Computed values

Calculations on SrHg(CO3)2 [R-3] with HSE06 yield a theoretical lowest direct bandgap of 4.51 eV.
With the RPA on formation and cohesion (on PBEsol's orbitals), we obtain for La2Pt2Cd [P4/mbm] a formation energy from exact exchange plus RPA correlation (EXX+RPA) of -0.95 eV/atom.